Calculated properties

2H-SnS2 [P-3m1]; PBEsol on HSE06 bands with spin–orbit coupling; electron mobility at 300 K (mean over directions): 74.48 cm²/(V s); electron mobility at 300 K (in the basal plane): 78.91 cm²/(V s); electron mobility at 300 K (along c): 65.62 cm²/(V s); electron mobility at 300 K (in the strained plane, on average): 78.91 cm²/(V s); electron mobility at 300 K (normal to the strained plane): 65.62 cm²/(V s); hole mobility at 300 K (mean over directions): 17.26 cm²/(V s) [measured: electron mobility 50 cm²/(V s) (single crystal), electron mobility 46 cm²/(V s) (single crystal, 298 K, n-type, vapor transport, annealed 500 C in <1 atm sulfur)]